DFT results

compound & space group & theory & remark & TaS$_{2}$–NbS$_{2}$ mixing energy (R-3m endmembers as reference) [meV per atom] \\
\hline
ordered Ta$_{0.25}$Nb$_{0.75}$S$_{2}$ & R-3m & mBEEF & doubtful: it includes the strain energy of another functional's geometry & -2.297 \\